Compound & Theory & Remark & Shortest Si-Si distance [angstrom] \\
\hline
Σ3 [1-10] asymmetric tilt CSL boundary joining the (77-5) and (-1 -1 11) planes in diamond-cubic silicon & r²SCAN & a lower structure may exist; may depend on the cell's size & 2.29 \\